We ran PBEsol on a substitutional sulfur impurity at the selenium site in Ni3MnSe4 (P-43m) (1 in 16) (remark: doubtful: the average over energy may be far from the value at the Fermi level itself, and can even change the other way) and found that its density of states within about 0.4 eV of the Fermi level is 0.643 states/eV per atom. We ran PBEsol on a neutral vacancy on the platinum sublattice in PtIrSi (F-43m) (48-atom cell) and found that its density of states within about 0.4 eV of the Fermi level is 0.362 states/eV per atom. When a substitutional beryllium impurity at the aluminum site (site 1 of 2) in D022 Al3Ta (16.7% Be) is calculated with vdW-DF3-opt2, the density of states within about 0.4 eV of the Fermi level is 0.283 states/eV per atom. When Ni6PtFe7 (P4/mmm) is calculated with HSE06 (remark: doubtful: it relaxed to a cell whose proportions differ from the given one's by over 8%), the density of states within about 0.4 eV of the Fermi level is 0.344 states/eV per atom, the spin polarisation near the Fermi level is -35.14 %, the shear modulus (Hill average) is 73.70 GPa, the Young's modulus (Hill average) is 193.1 GPa, the elastic constant C11 is 315.2 GPa and the elastic constant C12 is 50.96 GPa. When a neutral vacancy on the strontium sublattice in Al4Pt3IrSr2 (P-4m2) (30-atom cell) is calculated with PBEsol, the density of states within about 0.4 eV of the Fermi level is 0.405 states/eV per atom. When Ta2Zr2Se7S (Pm) (close pair) is calculated with LDA, the density of states within about 0.4 eV of the Fermi level is 0.397 states/eV per atom. When Sb substituting for Ti in C54 TiSi2 (Fddd) (1 in 12) is calculated with r²SCAN+SOC, the density of states within about 0.4 eV of the Fermi level is 0.369 states/eV per atom. We ran MS-PBEl on Hf2CSn (R-3m) and found that its density of states within about 0.4 eV of the Fermi level is 0.448 states/eV per atom. We ran PBEsol on a neutral C vacancy (site 1 of 2) in TaNb2CN2 (P3m1) (48-atom cell) and found that its density of states within about 0.4 eV of the Fermi level is 0.330 states/eV per atom. We ran r2SCAN on Sn2Co2Cu (Pmma) and found that its density of states within about 0.4 eV of the Fermi level is 0.532 states/eV per atom, its spin polarisation near the Fermi level is -16.42 % and its largest spin moment on one atom is 1.039 μB. We ran r2SCAN on Bi2AuMg6 (P-62m) and found that its density of states within about 0.4 eV of the Fermi level is 0.220 states/eV per atom. When Nb6TaTi (Amm2) is calculated with r2SCAN, the density of states within about 0.4 eV of the Fermi level is 1.373 states/eV per atom. We ran LDA on SrPdSn (P-62m) and found that its density of states within about 0.4 eV of the Fermi level is 0.500 states/eV per atom. When In3AgTi12 (P4/mmm) is calculated with r2SCAN, the density of states within about 0.4 eV of the Fermi level is 1.248 states/eV per atom. When a substitutional lead impurity at the silver site in SnInAg2Te4 (I-42m) (1 in 8) is calculated with r2SCAN, the density of states within about 0.4 eV of the Fermi level is 0.272 states/eV per atom. We ran r²SCAN-L on AlTiRh6 (Pmm2) and found that its density of states within about 0.4 eV of the Fermi level is 0.998 states/eV per atom. When AgLiNi4Zr4 (P4/m) is calculated with LDA, the density of states within about 0.4 eV of the Fermi level is 0.758 states/eV per atom. We ran r²SCAN+rVV10 on AlIrTh (P31m) and found that its density of states within about 0.4 eV of the Fermi level is 0.577 states/eV per atom. When a substitutional tin impurity at the aluminum site in Al2Co3Mo3 (R32) (1 in 8) is calculated with PBEsol, the density of states within about 0.4 eV of the Fermi level is 0.909 states/eV per atom. We ran HISS on a neutral Ge vacancy (next to 5 Ge, 4 Hf and 1 Ta) in Hf2TaGe6 (C222) (36-atom cell) and found that its density of states within about 0.4 eV of the Fermi level is 0.292 states/eV per atom. When a substitutional carbon impurity at the boron site in V5BGe3 (P63/mcm) (1 in 4) is calculated with HSE06, the density of states within about 0.4 eV of the Fermi level is 0.517 states/eV per atom. We ran SCAN+rVV10 on a neutral O interstitial in MgLa2Pd2 (P4/mbm) (30-atom cell) and found that its density of states within about 0.4 eV of the Fermi level is 0.639 states/eV per atom. We ran optB88-vdW on a substitutional germanium impurity at the phosphorus site in GaBaP2O8 (C2/m) (1 in 6) and found that its density of states within about 0.4 eV of the Fermi level is 0.751 states/eV per atom. We ran PBEsol on In substituting for Au in Nb3AuN (R-3m) (1 in 7) and found that its density of states within about 0.4 eV of the Fermi level is 0.759 states/eV per atom.